Computed values

PBEsol predicts that Tl2LiGaF6 in Fm-3m has a calculated smallest direct gap of 4.124 eV.
HSE06 gives NaInP in P$\bar{1}$, triclinic a calculated smallest direct gap of 1.440 eV.
GW (G₀W₀@PBE) predicts that Cd4SSe3 in Pmm2 (on the lattice of Hg4SSe3) has a calculated smallest direct gap of 1.220 eV.
GW (G₀W₀@r2SCAN) gives ordered Mg$_{0.25}$Hg$_{0.75}$S in R3m, rhombohedral a calculated smallest direct gap of 0.772 eV.
PBE0-1/3 gives In$_{3}$AlGaPAs$_{4}$ in C2, monoclinic (-1.5% biaxial strain in the (100) plane) a calculated smallest direct gap of 2.214 eV.
rev-vdW-DF2 gives ZnSeO4 in I41/a (+1.5% uniaxial strain along [100], other dimensions held) a calculated smallest direct gap of 2.260 eV.
r2SCANh predicts that Ga$_{3}$AlTeSe$_{3}$ in P3m1, trigonal (+1.5% biaxial strain in the (0001) plane, other dimensions held) has a calculated smallest direct gap of 1.207 eV.
HSE06 gives GaAl$_{4}$P$_{4}$As in R3m, rhombohedral (+2.4% shear strain between [0001] and [11-20]) a calculated smallest direct gap of 2.716 eV, a hole conductivity effective mass (directional harmonic mean) of 0.341 m_0 and a 50th-percentile optical transition energy of 5.592 eV.
evGW0@r2SCAN predicts that AuNCO in Pm, monoclinic has a calculated smallest direct gap of 1.504 eV and a 50th-percentile optical transition energy of 4.704 eV.
HSE06 gives C$_{2}$H$_{8}$ZnN$_{2}$O$_{4}$Te$_{2}$ in P2$_{1}$/c, monoclinic (at 8 GPa) a calculated smallest direct gap of 2.875 eV.
HSE06 gives Pb$_{3}$Sb$_{2}$O$_{8}$ in C2/m, monoclinic (-3% biaxial strain in the (001) plane) a calculated smallest direct gap of 3.427 eV.
HSE06+D3 gives LiAg$_{2}$PCl$_{6}$ in R3, rhombohedral (-1% biaxial strain in the (0001) plane) a calculated smallest direct gap of 4.438 eV, an elastic strain energy of 0.433 meV per atom and a mean biaxial stress (tension positive) of -0.166 GPa.